Computed values

InGaZnO4 (amorphous, low density, 5.24 g/cm³), Ga atom (bonded to 4 O; 2.79 Å from the defect) at an O vacancy holding one H (charge -1; as H on metal; the missing O was bonded to 2 In and 1 Zn; nearest metals In at 1.6 Å, In at 1.8 Å, Zn at 2.2 Å, Zn at 2.6 Å and In at 3.4 Å) | DFT-r2SCAN (remark: such values missed their lab check; a learned potential made the glass; metals trap two of the electrons, and in HSE06 such forms are almost never as stable as charge +1) | quadrupole coupling C_Q of ⁷¹Ga 20.5 MHz | field-gradient asymmetry η 0.67